Relaxed structures from a DFT study of these cases:
- S on Si's site with added H near the interface of Si3N4 on Si(001)
- S on Si's site near the interface of Si3N4 on Si(001)

They can include metastable forms and reference structures, such as a clean host or a free molecule. Learned potentials proposed many of the starting structures, and made any amorphous part.

A periodic cell (H19N72SSi162, net moment 1 μB), relaxed in r2SCAN:
254
Lattice="11.5491 0 0 0 11.5491 0 0.5542 0.4135 28.1478" pbc="T T T"
N 6.869 3.531 0.022
Si 6.574 8.952 0.049
N 11.409 5.03 0.086
N 6.569 10.64 0.121
H 0.12 5.992 0.269
N 4.05 3.934 0.457
N 4.172 0.228 0.57
Si 9.725 0.461 0.793
Si 9.933 4.562 0.981
Si 9.73 8.467 0.972
Si 2.493 3.463 1.141
Si 5.652 3.801 1.211
Si 2.564 11.522 1.236
Si 2.832 7.73 1.318
Si 5.661 11.42 1.411
Si 5.225 7.837 1.548
Si 9.982 2.374 2.212
Si 2.144 5.667 2.329
Si 9.785 6.395 2.374
Si 5.902 5.811 2.505
Si 9.646 10.21 2.477
Si 6.007 1.924 2.574
Si 2.183 9.642 2.569
Si 2.285 1.81 2.7
Si 5.735 9.684 2.929
Si 8.052 2.173 3.718
Si 0.21 6.061 3.683
Si 0.221 2.16 3.777
Si 7.891 6.059 3.768
Si 0.12 9.895 3.754
Si 3.981 5.778 3.879
Si 7.844 9.857 3.952
Si 4.162 1.939 4.051
Si 3.856 9.742 4.216
Si 0.209 4.121 5.096
Si 7.952 4.089 5.112
Si 0.203 7.931 5.114
Si 0.19 0.238 5.178
Si 7.914 0.284 5.217
Si 7.88 7.894 5.241
Si 4.066 3.937 5.296
Si 3.968 7.706 5.31
Si 4.024 0.132 5.487
Si 9.86 4.077 6.503
Si 9.86 7.861 6.525
Si 9.838 0.201 6.579
Si 2.083 4.044 6.557
Si 6.041 4.044 6.553
Si 5.949 7.846 6.589
Si 2.041 7.855 6.604
Si 2.031 0.215 6.68
Si 6.033 0.198 6.674
Si 9.852 2.172 7.9
Si 9.858 5.963 7.925
Si 9.867 9.779 7.896
Si 2.062 2.167 7.979
Si 6.003 2.159 7.969
Si 2.075 5.944 7.955
Si 5.986 5.943 7.953
Si 2.089 9.779 7.961
Si 5.997 9.765 7.957
Si 4.032 2.17 9.284
Si 7.948 2.172 9.288
Si 4.024 5.969 9.284
Si 7.924 5.978 9.278
Si 7.955 9.72 9.256
Si 0.194 9.779 9.344
Si 4.037 9.784 9.289
Si 11.718 2.178 9.353
Si 0.196 5.943 9.352
Si 8.002 11.701 10.487
Si 0.22 0.213 10.639
Si 4.06 0.196 10.576
Si 4.025 4.078 10.679
Si 7.926 4.105 10.673
Si 7.901 7.847 10.706
Si 4.027 7.864 10.69
Si 11.736 7.853 10.73
Si 0.219 4.069 10.776
Si 6.079 11.709 11.763
Si 2.167 0.226 11.985
Si 5.964 4.144 11.991
Si 9.831 11.686 11.952
Si 9.817 4.095 12.082
Si 9.807 7.793 12.097
Si 2.116 7.855 12.098
Si 5.947 7.856 12.066
Si 2.175 4.1 12.154
Si 6.093 2.08 13.042
Si 9.78 2.08 13.249
Si 5.991 9.906 13.242
Si 9.799 9.77 13.337
Si 2.075 9.87 13.329
Si 2.079 2.109 13.426
Si 5.87 5.969 13.525
Si 9.8 5.929 13.597
Si 2.161 5.997 13.595
H 4.88 1.901 13.852
Si 7.853 2.034 14.517
Si 4.052 10.178 14.539
Si 11.647 2.038 14.605
Si 7.862 9.756 14.658
Si 11.698 9.793 14.709
Si 7.783 5.862 14.904
Si 11.768 5.927 14.979
Si 4.03 6.066 15.081
S 3.297 2.318 15.296
Si 4.094 8.346 15.915
Si 7.838 11.735 15.905
Si 11.601 11.732 16.022
Si 3.898 0.383 16.15
Si 7.782 3.756 16.075
Si 11.709 3.8 16.12
Si 7.747 7.885 16.13
Si 11.815 7.98 16.232
H 9.593 9.798 17.151
Si 9.649 0.691 17.299
Si 9.749 3.173 17.28
Si 9.714 8.306 17.301
Si 5.865 8.572 17.418
Si 2.325 8.687 17.377
Si 1.928 11.767 17.43
Si 6.012 11.758 17.356
Si 3.939 4.26 17.46
Si 6.124 3.216 17.711
Si 1.776 3.279 17.793
N 6.007 10.177 18.134
N 2.061 10.227 18.277
N 6.324 1.536 18.483
N 1.539 1.602 18.516
N 2.741 7.421 18.526
N 5.614 7.41 18.703
N 9.777 3.994 18.891
H 6.394 6.778 18.856
H 11.555 7.176 18.896
H 6.713 10.151 18.879
N 6.672 4.341 18.986
N 1.263 4.526 18.978
N 3.998 5.048 19.323
Si 4.155 6.856 19.372
Si 9.884 11.149 19.419
Si 1.327 7.326 19.529
N 11.092 9.884 19.464
Si 9.787 8.701 19.614
Si 8.227 4.061 19.71
Si 11.284 4.233 19.788
Si 1.205 10.137 19.805
Si 0.725 1.34 20.082
N 8.703 10.057 20.123
Si 6.435 1.658 20.232
Si 5.389 4.265 20.195
N 10.614 0.841 20.288
Si 2.4 4.88 20.273
H 9.996 1.622 20.481
N 1.612 8.718 20.547
N 7.824 2.611 20.651
N 5.109 2.68 20.702
N 0.47 2.905 20.679
N 1.723 6.331 20.816
N 1.555 11.514 20.835
H 4.01 10.271 20.859
N 9.281 7.747 20.995
H 6.128 8.669 21.026
N 8.383 5.04 21.128
N 4.128 7.126 21.142
N 10.938 5.058 21.299
N 5.995 0.538 21.513
Si 2.561 7.719 21.521
N 5.755 5.106 21.641
H 6.511 5.778 21.579
Si 8.338 9.201 21.61
Si 9.59 6.145 21.706
N 3.092 4.364 21.782
N 6.61 9.19 21.757
N 3.983 10.383 21.875
Si 8.299 3.576 22.028
Si 11.241 3.479 22.07
Si 4.887 1.771 22.159
Si 4.27 5.695 22.209
Si 2.645 11.457 22.229
Si 5.696 10.552 22.302
N 3.171 1.56 22.357
N 9.782 2.768 22.413
H 11.595 8.762 22.487
Si 2.508 3.091 22.827
H 11.031 11.564 22.801
N 11.314 7.967 23.049
N 2.426 8.068 23.111
N 0.828 3.036 23.226
N 8.967 9.53 23.236
N 9.299 6.412 23.437
N 7.988 3.798 23.737
N 5.447 2.019 23.811
Si 9.827 8.079 23.839
N 2.107 10.826 23.81
N 10.901 11.515 23.812
N 8.227 0.932 23.862
Si 9.105 2.403 23.932
N 4.224 5.942 23.907
Si 1.113 7.423 23.93
N 6.055 10.81 24.006
N 1.368 5.778 24.078
H 4.448 7.913 24.244
Si 9.238 11.071 24.18
Si 2.679 9.237 24.32
Si 6.594 0.868 24.444
N 3.1 3.525 24.354
H 0.604 5.263 24.507
Si 8.399 5.321 24.495
Si 2.832 5.194 24.742
N 4.312 8.814 24.693
Si 11.989 2.733 24.849
Si 0.81 11.531 24.775
N 7.049 6.298 24.888
Si 5.502 5.638 25.015
N 10.284 2.499 25.093
Si 4.477 2.789 25.063
N 1.416 8.421 25.325
Si 5.567 9.76 25.296
N 1.308 1.478 25.531
N 10.11 8.393 25.559
N 5.245 4.136 25.782
N 11.957 4.08 25.9
N 8.822 10.831 25.857
N 9.129 4.885 26.021
N 11.905 10.706 26.148
N 6.587 1.003 26.185
N 3.936 1.728 26.309
Si 10.319 3.721 26.262
N 6.992 8.836 26.283
Si 11.677 9.029 26.266
Si 6.774 7.074 26.446
Si 8.831 9.22 26.359
N 2.822 5.331 26.479
N 4.754 10.575 26.524
N 5.196 6.517 26.563
Si 2.319 1.713 26.94
Si 5.048 0.631 26.999
H 4.049 10.035 27.007
Si 8.015 11.937 27.029
Si 4.451 5.058 27.066
Si 1.425 4.572 27.158
H 10.284 3.263 27.648
Si 8.594 5.086 27.688
N 7.797 6.583 27.69
Si 12.013 11.073 27.826
N 9.049 1.332 27.892
N 2.068 3.179 27.934
H 3.011 8.333 28.033
N 11.618 9.242 28.031
N 2.053 11.88 27.993
H 7.764 2.977 28.117
H 8.386 7.314 28.079
N 8.854 8.998 28.067

A periodic cell (H19N72SSi162, charge -1), relaxed in r2SCAN:
254
Lattice="11.5491 0 0 0 11.5491 0 0.5542 0.4135 28.1478" pbc="T T T"
N 6.863 3.53 0.015
Si 6.568 8.953 0.043
N 11.402 5.03 0.085
N 6.562 10.641 0.116
H 0.118 5.987 0.283
N 4.042 3.924 0.457
N 4.162 0.229 0.566
Si 9.718 0.461 0.794
Si 9.925 4.558 0.977
Si 9.723 8.469 0.969
Si 2.484 3.457 1.141
Si 5.645 3.792 1.205
Si 2.555 11.519 1.232
Si 2.82 7.723 1.307
Si 5.649 11.416 1.407
Si 5.213 7.829 1.532
Si 9.972 2.369 2.213
Si 2.133 5.659 2.323
Si 9.773 6.39 2.365
Si 5.888 5.8 2.488
Si 9.634 10.209 2.473
Si 5.998 1.915 2.57
Si 2.17 9.633 2.559
Si 2.272 1.803 2.698
Si 5.716 9.675 2.914
Si 8.039 2.16 3.713
Si 0.194 6.046 3.675
Si 7.872 6.04 3.746
Si 0.107 9.881 3.747
Si 0.207 2.143 3.779
Si 3.971 5.764 3.868
Si 7.822 9.848 3.931
Si 4.151 1.926 4.047
Si 3.842 9.726 4.208
Si 0.194 4.106 5.094
Si 7.936 4.077 5.101
Si 0.182 7.915 5.104
Si 0.173 0.216 5.179
Si 7.896 0.266 5.207
Si 7.847 7.877 5.201
Si 4.053 3.924 5.29
Si 3.953 7.689 5.299
Si 4.01 0.114 5.48
Si 6.029 4.028 6.547
Si 9.839 4.057 6.494
Si 9.811 7.835 6.48
Si 9.813 0.171 6.575
Si 2.07 4.025 6.553
Si 2.024 7.831 6.589
Si 5.937 7.827 6.574
Si 2.018 0.193 6.676
Si 6.019 0.178 6.668
Si 9.835 2.148 7.888
Si 2.057 5.928 7.946
Si 5.977 5.929 7.944
Si 9.825 5.958 7.892
Si 2.069 9.747 7.947
Si 5.98 9.741 7.948
Si 9.818 9.725 7.866
Si 2.048 2.145 7.972
Si 5.989 2.14 7.962
Si 4.021 2.145 9.277
Si 7.934 2.144 9.284
Si 11.697 2.144 9.338
Si 4.014 5.95 9.27
Si 11.704 5.931 9.31
Si 7.912 5.954 9.277
Si 7.925 9.693 9.267
Si 11.694 9.711 9.287
Si 4.023 9.756 9.274
Si 7.973 11.68 10.501
Si 4.031 0.164 10.557
Si 11.713 11.678 10.557
Si 4.016 4.063 10.66
Si 7.922 4.077 10.674
Si 11.74 4.067 10.724
Si 4.017 7.839 10.686
Si 7.883 7.814 10.724
Si 11.729 7.816 10.719
Si 6.039 11.685 11.771
Si 2.079 0.179 11.87
Si 9.827 11.666 11.94
Si 5.953 4.103 11.985
Si 2.129 4.071 12.071
Si 9.824 4.064 12.076
Si 2.112 7.831 12.101
Si 5.921 7.823 12.093
Si 9.808 7.779 12.096
Si 6.096 2.052 13.057
Si 2.106 2.058 13.2
Si 9.849 2.054 13.26
Si 9.81 9.758 13.339
Si 2.08 9.871 13.293
Si 5.986 9.882 13.254
Si 2.148 5.931 13.57
Si 5.884 5.903 13.551
Si 9.815 5.91 13.581
H 4.907 1.933 13.914
Si 7.899 2.014 14.497
Si 11.773 2.027 14.546
Si 4.046 10.182 14.54
Si 7.871 9.745 14.661
Si 11.725 9.79 14.7
Si 7.816 5.846 14.908
Si 11.778 5.916 14.974
Si 4.014 5.982 15.111
S 3.503 2.283 15.491
Si 4.116 8.337 15.946
Si 7.872 11.728 15.907
Si 11.674 11.746 16.001
Si 7.852 3.737 16.059
Si 11.753 3.78 16.089
Si 7.77 7.873 16.133
Si 11.847 7.979 16.229
Si 3.998 0.325 16.268
Si 3.978 3.891 16.939
H 9.621 9.791 17.145
Si 9.707 0.687 17.272
Si 9.804 3.16 17.271
Si 9.743 8.3 17.297
Si 5.907 8.559 17.45
Si 2.348 8.693 17.406
Si 6.077 11.725 17.4
Si 1.98 11.777 17.448
Si 6.189 3.224 17.676
Si 1.803 3.331 17.793
N 6.1 10.15 18.186
N 2.074 10.235 18.301
N 1.598 1.64 18.517
N 6.344 1.554 18.484
N 2.768 7.446 18.563
N 5.651 7.396 18.726
H 6.374 6.681 18.775
N 9.81 4.003 18.878
H 11.583 7.191 18.926
H 6.833 10.102 18.905
N 6.679 4.349 18.971
N 1.312 4.55 18.989
Si 4.184 6.855 19.41
Si 9.913 11.156 19.399
N 4.031 5.116 19.451
N 11.112 9.888 19.473
Si 1.355 7.341 19.561
Si 9.808 8.71 19.61
Si 8.245 4.072 19.69
Si 11.321 4.255 19.784
Si 1.221 10.147 19.823
Si 0.758 1.365 20.072
N 8.724 10.073 20.113
Si 6.444 1.689 20.232
Si 5.392 4.311 20.199
N 10.644 0.861 20.255
Si 2.47 4.911 20.28
H 10.024 1.647 20.419
N 7.844 2.625 20.641
N 1.624 8.737 20.582
N 5.125 2.712 20.704
N 0.485 2.921 20.676
N 1.757 6.347 20.844
N 1.569 11.535 20.839
H 4.006 10.264 20.872
N 9.295 7.763 20.994
H 6.131 8.672 21.04
N 8.403 5.054 21.106
N 4.17 7.187 21.192
N 10.957 5.076 21.295
N 6.002 0.564 21.514
Si 2.592 7.738 21.544
H 6.53 5.801 21.617
Si 8.349 9.219 21.599
N 5.792 5.111 21.68
Si 9.602 6.158 21.696
N 6.622 9.217 21.748
N 3.101 4.38 21.82
N 3.992 10.402 21.885
Si 8.308 3.597 22.014
Si 11.252 3.494 22.063
Si 4.893 1.799 22.155
Si 4.294 5.714 22.218
Si 2.654 11.477 22.236
Si 5.705 10.575 22.295
N 3.179 1.579 22.364
N 9.791 2.786 22.406
H 11.604 8.75 22.466
Si 2.512 3.11 22.838
H 11.032 11.575 22.798
N 11.318 7.977 23.056
N 2.426 8.081 23.132
N 0.83 3.044 23.227
N 8.971 9.545 23.23
N 9.296 6.425 23.43
N 7.993 3.812 23.726
N 5.448 2.037 23.815
Si 9.826 8.092 23.831
N 2.11 10.841 23.817
N 10.9 11.527 23.809
N 8.228 0.947 23.859
Si 9.108 2.417 23.92
N 4.225 5.953 23.922
Si 1.113 7.435 23.94
N 6.058 10.825 24.005
N 1.364 5.791 24.095
H 4.445 7.923 24.247
Si 9.236 11.084 24.175
Si 2.679 9.251 24.331
Si 6.593 0.884 24.442
N 3.091 3.532 24.377
H 0.602 5.275 24.525
Si 8.399 5.332 24.487
Si 2.832 5.205 24.748
N 4.313 8.822 24.701
Si 11.989 2.742 24.846
Si 0.805 11.54 24.775
N 7.048 6.304 24.891
Si 5.502 5.642 25.022
N 10.283 2.507 25.087
Si 4.475 2.798 25.067
N 1.414 8.434 25.337
Si 5.57 9.77 25.29
N 1.301 1.485 25.533
N 10.105 8.4 25.555
N 5.247 4.14 25.791
N 11.953 4.086 25.902
N 8.816 10.838 25.852
N 9.126 4.89 26.016
N 11.89 10.716 26.146
N 6.584 1.012 26.185
N 3.932 1.731 26.309
Si 10.315 3.726 26.258
N 6.991 8.841 26.278
Si 11.67 9.039 26.266
Si 6.774 7.079 26.448
Si 8.826 9.227 26.353
N 2.82 5.34 26.488
N 4.758 10.581 26.521
N 5.199 6.519 26.574
Si 2.314 1.716 26.937
Si 5.045 0.636 26.997
H 4.054 10.037 27.002
Si 8.009 11.941 27.027
Si 4.448 5.061 27.071
Si 1.423 4.576 27.159
H 10.276 3.26 27.641
Si 8.59 5.085 27.683
N 7.8 6.586 27.689
Si 12.004 11.079 27.825
N 9.043 1.333 27.891
N 2.062 3.179 27.931
H 2.994 8.323 28.024
N 11.611 9.249 28.029
N 2.046 11.881 27.988
H 7.76 2.977 28.107
H 8.391 7.315 28.077
N 8.849 9.004 28.061

A periodic cell (H19N72SSi162, charge -1), relaxed in r2SCAN:
254
Lattice="11.5491 0 0 0 11.5491 0 0.5542 0.4135 28.1478" pbc="T T T"
N 6.866 3.531 0.019
Si 6.577 8.949 0.048
N 11.408 5.03 0.076
N 6.57 10.637 0.119
H 0.128 5.985 0.281
N 4.045 3.934 0.452
N 4.167 0.218 0.564
Si 9.723 0.461 0.796
Si 9.935 4.559 0.979
Si 9.733 8.467 0.971
Si 2.487 3.466 1.14
Si 5.646 3.799 1.208
Si 2.558 11.521 1.236
Si 2.816 7.732 1.318
Si 5.654 11.416 1.41
Si 5.211 7.835 1.536
Si 9.971 2.374 2.216
Si 2.128 5.669 2.335
Si 9.775 6.393 2.37
Si 5.884 5.809 2.498
Si 9.635 10.21 2.475
Si 5.991 1.922 2.571
Si 2.162 9.641 2.571
Si 2.269 1.81 2.697
Si 5.716 9.678 2.922
Si 8.031 2.171 3.715
Si 0.19 6.061 3.694
Si 0.204 2.157 3.782
Si 7.87 6.052 3.755
Si 0.099 9.89 3.763
Si 3.965 5.777 3.88
Si 7.824 9.854 3.941
Si 4.144 1.938 4.049
Si 3.839 9.738 4.213
Si 0.177 4.117 5.105
Si 7.92 4.088 5.109
Si 0.162 7.928 5.137
Si 0.158 0.234 5.186
Si 7.881 0.28 5.21
Si 7.839 7.886 5.222
Si 4.039 3.934 5.297
Si 3.943 7.704 5.313
Si 3.998 0.128 5.484
Si 9.817 4.072 6.507
Si 9.79 7.855 6.528
Si 9.793 0.197 6.58
Si 2.055 4.039 6.56
Si 6.011 4.041 6.558
Si 2.016 7.847 6.611
Si 5.924 7.842 6.593
Si 2.005 0.206 6.681
Si 6.003 0.194 6.677
Si 9.781 2.166 7.905
Si 9.784 5.959 7.928
Si 9.768 9.775 7.89
Si 2.025 2.159 7.979
Si 5.96 2.155 7.974
Si 2.047 5.936 7.963
Si 5.955 5.941 7.958
Si 2.055 9.773 7.965
Si 5.96 9.762 7.961
Si 3.992 2.163 9.292
Si 7.885 2.168 9.323
Si 11.659 2.166 9.327
Si 4.002 5.959 9.296
Si 7.866 5.952 9.321
Si 11.686 5.956 9.317
Si 11.661 9.734 9.28
Si 4.011 9.778 9.299
Si 7.878 9.757 9.311
Si 11.633 11.7 10.541
Si 3.988 0.19 10.586
Si 7.853 0.194 10.597
Si 3.977 4.069 10.693
Si 11.676 4.088 10.716
Si 7.868 7.846 10.717
Si 11.705 7.848 10.719
Si 4.008 7.856 10.703
Si 7.823 4.069 10.753
Si 2.006 11.708 11.842
Si 5.918 0.236 11.928
Si 9.765 11.68 11.953
Si 2.069 4.128 12.064
Si 5.859 4.081 12.107
Si 9.77 4.082 12.086
Si 5.933 7.843 12.081
Si 9.787 7.79 12.094
Si 2.092 7.858 12.101
Si 1.945 2.07 13.148
Si 9.789 2.068 13.259
Si 9.789 9.766 13.339
Si 2.067 9.889 13.313
Si 5.976 9.879 13.264
Si 5.904 2.103 13.367
Si 5.859 5.963 13.545
Si 9.798 5.925 13.589
Si 2.144 5.983 13.575
H 3.118 1.948 14.03
Si 7.88 2.029 14.545
Si 11.687 2.03 14.585
Si 4.049 10.176 14.551
Si 7.865 9.754 14.668
Si 11.705 9.791 14.7
Si 7.799 5.846 14.902
Si 11.773 5.933 14.976
Si 4.018 6.046 15.09
S 4.762 2.258 15.459
Si 4.125 8.344 15.925
Si 7.861 11.72 15.936
Si 11.642 11.733 16.009
Si 7.858 3.76 16.095
Si 11.767 3.795 16.097
Si 7.779 7.866 16.123
Si 4.09 0.341 16.222
Si 11.842 7.987 16.232
H 9.6 9.798 17.162
Si 9.698 0.693 17.291
Si 9.816 3.17 17.276
Si 9.741 8.307 17.297
Si 1.984 0.269 17.393
Si 4.009 4.256 17.4
Si 5.925 8.527 17.443
Si 2.365 8.702 17.367
Si 6.083 11.65 17.456
Si 6.15 3.188 17.654
Si 1.823 3.29 17.783
N 6.145 10.083 18.243
N 2.128 10.266 18.249
N 6.357 1.513 18.493
N 1.576 1.621 18.512
N 2.778 7.431 18.522
H 6.367 6.596 18.722
N 5.659 7.326 18.686
N 9.817 3.989 18.891
H 11.585 7.189 18.893
H 6.911 10.018 18.924
N 6.704 4.319 18.979
N 1.303 4.53 18.964
N 4.018 5.045 19.337
Si 4.184 6.84 19.367
N 11.145 9.889 19.442
Si 9.935 11.154 19.406
Si 1.363 7.339 19.516
Si 9.839 8.703 19.607
Si 8.255 4.053 19.701
Si 11.32 4.237 19.779
Si 1.26 10.156 19.777
Si 0.761 1.349 20.075
N 8.761 10.061 20.124
Si 6.463 1.662 20.23
Si 5.423 4.265 20.181
N 10.655 0.841 20.295
Si 2.434 4.886 20.267
H 10.03 1.62 20.476
N 1.659 8.735 20.527
N 7.858 2.605 20.655
N 5.136 2.684 20.704
N 0.506 2.913 20.675
N 1.749 6.341 20.805
N 1.599 11.525 20.82
H 4.036 10.266 20.858
N 9.32 7.75 20.992
H 6.169 8.683 21.002
N 8.414 5.04 21.119
N 4.158 7.132 21.14
N 10.971 5.063 21.291
N 6.022 0.544 21.518
Si 2.591 7.727 21.511
N 5.783 5.105 21.636
H 6.528 5.788 21.566
Si 8.376 9.205 21.601
Si 9.617 6.145 21.698
N 6.646 9.199 21.741
N 3.109 4.37 21.785
N 4.012 10.384 21.873
Si 8.324 3.58 22.021
Si 11.268 3.485 22.062
Si 4.913 1.776 22.156
Si 4.296 5.695 22.2
Si 2.673 11.461 22.223
Si 5.726 10.556 22.293
N 3.196 1.564 22.358
N 9.809 2.777 22.413
H 11.61 8.766 22.484
Si 2.528 3.094 22.823
H 11.042 11.575 22.796
N 11.33 7.97 23.046
N 2.441 8.073 23.101
N 0.849 3.035 23.222
N 8.988 9.531 23.234
N 9.318 6.411 23.433
N 8.006 3.798 23.731
N 5.465 2.022 23.813
Si 9.843 8.079 23.835
N 2.126 10.83 23.804
N 10.917 11.517 23.807
N 8.245 0.934 23.86
Si 9.124 2.405 23.926
N 4.242 5.942 23.901
Si 1.131 7.425 23.922
N 6.076 10.808 24.002
N 1.383 5.781 24.071
H 4.464 7.913 24.232
Si 9.254 11.072 24.179
Si 2.695 9.24 24.312
Si 6.609 0.868 24.441
N 3.116 3.526 24.353
H 0.621 5.268 24.505
Si 8.415 5.32 24.49
Si 2.847 5.196 24.735
N 4.328 8.812 24.684
Si 12.003 2.735 24.842
Si 0.826 11.533 24.769
N 7.063 6.295 24.884
Si 5.516 5.636 25.012
N 10.299 2.497 25.091
Si 4.491 2.788 25.062
N 1.43 8.425 25.318
Si 5.582 9.758 25.288
N 1.32 1.48 25.525
N 10.122 8.393 25.556
N 5.256 4.136 25.782
N 11.966 4.086 25.89
N 8.833 10.83 25.855
N 9.137 4.879 26.02
N 11.917 10.707 26.14
N 6.594 0.999 26.183
N 3.945 1.727 26.306
Si 10.331 3.719 26.26
N 7.002 8.835 26.274
Si 11.689 9.03 26.262
Si 6.785 7.073 26.442
Si 8.84 9.219 26.356
N 2.83 5.335 26.471
N 4.761 10.572 26.512
N 5.207 6.517 26.558
Si 2.326 1.715 26.936
Si 5.052 0.626 26.996
H 4.061 10.027 26.998
Si 8.02 11.934 27.03
Si 4.456 5.06 27.063
Si 1.432 4.576 27.151
H 10.306 3.258 27.644
Si 8.598 5.08 27.687
N 7.806 6.581 27.684
Si 12.013 11.077 27.821
N 9.05 1.334 27.888
N 2.072 3.182 27.924
H 2.991 8.331 28.034
N 11.619 9.246 28.024
N 2.054 11.883 27.987
H 7.761 2.977 28.116
H 8.393 7.311 28.079
N 8.857 8.997 28.062
